First-principles data

SiCl3 (R-3, rhombohedral), (0001) plane strained biaxially by -2.4%, remaining dimensions unchanged by HSE06+D3 => average distance from each atom to its closest neighbor 2.026 angstrom, shortest Cl–neighbor distance in the first coordination shell 2.026 angstrom, longest center-to-vertex distance in the Cl coordination polyhedron 2.026 angstrom
IrMoO5 (Amm2, orthorhombic) by PET-OMat-S (machine-learned potential) => volume per atom 13.4 Å³/atom
C4H4O2 (P21) by HSE06+BSE => binding energy of the lowest zero-momentum exciton 2.821 eV, spectral position of the lowest-energy bright exciton 3.671 eV
Lu4InGaN2 (P-6m2, hexagonal) by DFT-r2SCAN => volume per atom 18.6 Å³/atom